DFT results

Q: What does r2SCAN+rVV10 give for a sheet of Mo2S2SeTe (biaxial in-plane strain ε = +2.4%)?
A: The fraction of incident light absorbed by the unsupported film at 589 nm is 6.997 % and the fraction of incident light absorbed by the unsupported film at 193 nm is 11.96 %.